r2SCAN with HSE06 band edges predicts that Co on Zr's site in HfZrO4 (space group Cmmm) (in the growth that favours it most, with chemical potentials relative to the elements of -1.77 eV for Co and -9.04 eV for Zr) (remark: the host itself is unstable; the chemical potentials are unsure; not checked against measurements) has a formation energy with Fermi level at valence band top (charge +2) of 1.04 eV, a formation energy with Fermi level at valence band top (charge +1) of 1.74 eV, a formation energy with Fermi level at valence band top (charge 0) of 2.46 eV, a formation energy with Fermi level at valence band top (charge -1) of 3.83 eV, a formation energy with Fermi level at valence band top (charge -2) of 5.90 eV and a formation energy with Fermi level at valence band top (charge -3) of 10.78 eV.
r2SCAN with HSE06 band edges predicts that the Si interstitial (Si(i)) in rhombohedral AlF3 (in the growth that favours it most, with chemical potentials relative to the elements of 0 eV for Si) (remark: a lower state may be missing; an unsure finite-size correction; not checked against measurements) has a formation energy with Fermi level at valence band top (charge +3) of -8.55 eV, a formation energy with Fermi level at valence band top (charge +2) of -5.61 eV and a formation energy with Fermi level in mid gap of 4.90 eV.
HSE06 hybrid DFT gives a substitutional Ru impurity at the C site (RuC) in 4H-SiC (space group P6_3mc) (on the 2a site with 4 Si neighbours at a mean 1.89 Å, with the pure elements as reservoirs) (remark: a hybrid suits this metal reservoir poorly; not checked against measurements) a formation energy with Fermi level at valence band top (charge -2) of 10.61 eV.
r2SCAN with HSE06 band edges predicts that a substitutional Ag impurity at the Zr site (AgZr) in monoclinic ZrO2 (in the growth that favours it most, with chemical potentials relative to the elements of 0 eV for Ag and -9.04 eV for Zr) (remark: not checked against measurements) has a formation energy with Fermi level at valence band top (charge +1) of 3.20 eV, a formation energy with Fermi level at valence band top (charge 0) of 4.18 eV, a formation energy with Fermi level at valence band top (charge -1) of 5.28 eV, a formation energy with Fermi level at valence band top (charge -2) of 7.54 eV, a formation energy with Fermi level at valence band top (charge -3) of 10.49 eV and a formation energy with Fermi level in mid gap of 2.34 eV.
r2SCAN with HSE06 band edges gives the Ru interstitial (Ru(i)) in bixbyite Y2O3 (in the growth that favours it most, with chemical potentials relative to the elements of 0 eV for Ru) (remark: a lower state may be missing; not checked against measurements) a formation energy with Fermi level at valence band top (charge +2) of -2.39 eV, a formation energy with Fermi level at valence band top (charge +1) of 1.21 eV, a formation energy with Fermi level at valence band top (charge 0) of 5.33 eV, a formation energy with Fermi level at valence band top (charge -1) of 10.19 eV, a formation energy with Fermi level at valence band top (charge -2) of 14.82 eV and a formation energy with Fermi level in mid gap of 3.27 eV.
r2SCAN with HSE06 band edges gives Ca on In's site in InAl7N8 (space group Cm) (an ordered alloy, with chemical potentials relative to the elements of -2.43 eV for Ca and 0 eV for In) (remark: not checked against measurements) a formation energy with Fermi level at valence band top (charge -1) of 4.78 eV and a formation energy with Fermi level in mid gap of 2.52 eV.
r2SCAN with HSE06 band edges gives interstitial Na in HfO2 (space group Pca21) (in the growth that favours it most, with chemical potentials relative to the elements of -0.05 eV for Na) (remark: a lower state may be missing; not checked against measurements) a formation energy with Fermi level at valence band top (charge +1) of -0.57 eV and a formation energy with Fermi level in mid gap of 2.47 eV.
r2SCAN+rVV10 with HSE06 band edges gives the Ru interstitial (Ru(i)) in molybdenite (MoS2) (space group P6_3/mmc) (in the growth that favours it most, with chemical potentials relative to the elements of 0 eV for Ru) (remark: a lower state may be missing; not checked against measurements) a formation energy with Fermi level at valence band top (charge +2) of 1.92 eV, a formation energy with Fermi level at valence band top (charge +1) of 2.37 eV, a formation energy with Fermi level at valence band top (charge 0) of 2.74 eV, a formation energy with Fermi level at valence band top (charge -1) of 3.56 eV, a formation energy with Fermi level at valence band top (charge -2) of 4.78 eV and a formation energy with Fermi level in mid gap of 2.74 eV.
r2SCAN+rVV10 with HSE06 band edges predicts that interstitial Al in zinc-blende InSb (space group F-43m) (in the growth that favours it most, with chemical potentials relative to the elements of -0.07 eV for Al) (remark: an unsure finite-size correction; a lower state may be missing; not checked against measurements) has a formation energy with Fermi level at valence band top (charge +1) of 1.43 eV and a formation energy with Fermi level in mid gap of 1.61 eV.
r2SCAN with HSE06 band edges gives a substitutional Sn impurity at the Nb site (SnNb) in ferroelectric LiNbO3 (space group R3c) (in the growth that favours it most, with chemical potentials relative to the elements of -3.41 eV for Sn and -7.72 eV for Nb) (remark: not checked against measurements) a formation energy with Fermi level at valence band top (charge +3) of -0.85 eV, a formation energy with Fermi level at valence band top (charge +2) of 0.43 eV, a formation energy with Fermi level at valence band top (charge +1) of 1.53 eV, a formation energy with Fermi level at valence band top (charge -1) of 3.22 eV and a formation energy with Fermi level in mid gap of 0.71 eV.
r2SCAN with HSE06 band edges gives interstitial Cl in cubic SrTiO3 (space group Pm-3m) (in the growth that favours it most, with chemical potentials relative to the elements of -1.2 eV for Cl) (remark: a lower state may be missing; the guest may have taken a host atom's site; not checked against measurements) a formation energy with Fermi level at valence band top (charge +1) of 3.38 eV, a formation energy with Fermi level at valence band top (charge -1) of 7.21 eV and a formation energy with Fermi level in mid gap of 5.04 eV.
r2SCAN with HSE06 band edges gives the B interstitial (B(i)) in fluorite CaF2 (in the growth that favours it most, with chemical potentials relative to the elements of 0 eV for B) (remark: a lower state may be missing; not checked against measurements) a formation energy with Fermi level at valence band top (charge +2) of -5.23 eV, a formation energy with Fermi level at valence band top (charge +1) of -0.01 eV, a formation energy with Fermi level at valence band top (charge 0) of 6.36 eV, a formation energy with Fermi level at valence band top (charge -1) of 13.37 eV and a formation energy with Fermi level at valence band top (charge -2) of 22.33 eV.
r2SCAN+rVV10 with HSE06 band edges predicts that a substitutional C impurity at the N site (CN) in hexagonal BN (in the growth that favours it most, with chemical potentials relative to the elements of 0 eV for C and -2.64 eV for N) (remark: not checked against measurements) has a formation energy with Fermi level at valence band top (charge 0) of 1.77 eV, a formation energy with Fermi level at valence band top (charge -1) of 4.33 eV and a formation energy with Fermi level in mid gap of 1.57 eV.
r2SCAN+rVV10 with HSE06 band edges predicts that the Si interstitial (Si(i)) in hexagonal CdS (in the growth that favours it most, with chemical potentials relative to the elements of 0 eV for Si) (remark: a lower state may be missing; the guest may have taken a host atom's site; an unsure finite-size correction; not checked against measurements) has a formation energy with Fermi level at valence band top (charge +4) of -1.76 eV.
r2SCAN with HSE06 band edges + a polaron self-interaction correction predicts that Na on Sc's site in ScAl7N8 (space group Cm) (an ordered alloy, in the growth that favours it most, with chemical potentials relative to the elements of 0 eV for Na and -3.33 eV for Sc) (remark: the host itself is unstable; the chemical potentials are unsure; not checked against measurements) has a formation energy with Fermi level at valence band top (charge -1) of 5.61 eV.
r2SCAN with HSE06 band edges gives a substitutional Hf impurity at the Al site (HfAl) in YAl3N4 (space group Cm) (an ordered alloy, on the 2a site with 4 N neighbours at a mean 1.95 Å, in the growth that favours it most, with chemical potentials relative to the elements of -1.27 eV for Hf and -0.37 eV for Al) (remark: the host itself is unstable; the chemical potentials are unsure; not checked against measurements) a formation energy with Fermi level at valence band top (charge +1) of -2.18 eV, a formation energy with Fermi level at valence band top (charge -1) of 5.44 eV and a formation energy with Fermi level in mid gap of -0.32 eV.